crystal	space group	case	functional	result
Cd₂MnCl₆	P3̄1m, no. 162	-	HSE06+BSE	lowest direct exciton binding energy 0.710 eV; index of refraction at 589 nm (excitons included) 1.887
MgH₄O₂I₂	C2/m, no. 12	-	HSE06+BSE	lowest direct exciton binding energy 0.559 eV; lowest dipole-allowed exciton energy 4.576 eV; index of refraction at 589 nm (excitons included) 1.899
BaSiF₆ (barium silicofluoride)	R3̄m, no. 166	+3% [0001] uniaxial strain	HSE06+BSE	lowest direct exciton binding energy 1.624 eV; index of refraction at 589 nm (excitons included) 1.511
Ba₃SrNb₂O₉	P3̄m1, no. 164	under biaxial strain of -1.2% in the (0001) plane	HSE06+BSE	lowest direct exciton binding energy 0.740 eV; lowest dipole-allowed exciton energy 4.008 eV; index of refraction at 589 nm (excitons included) 2.199
AlNbO₄ (aluminium niobate)	F4̄3m, no. 216	-	HSE06+BSE	lowest direct exciton binding energy 2.887 eV; lowest dipole-allowed exciton energy 4.159 eV; index of refraction at 589 nm (excitons included) 1.655
scheelite-type barium molybdate(VI)	-	-	G0W0+BSE	lowest direct exciton binding energy 2.018 eV; lowest dipole-allowed exciton energy 5.067 eV; index of refraction at 589 nm (excitons included) 1.865
ordered K₀.₇₅Rb₀.₂₅F	Cmmm, no. 65	-	HSE06+BSE	lowest direct exciton binding energy 1.593 eV; lowest dipole-allowed exciton energy 6.401 eV; index of refraction at 589 nm (excitons included) 1.488
CsAuH3	I4/mmm	-	HSE06+BSE	lowest direct exciton binding energy 0.606 eV; lowest dipole-allowed exciton energy 3.108 eV; index of refraction at 589 nm (excitons included) 2.471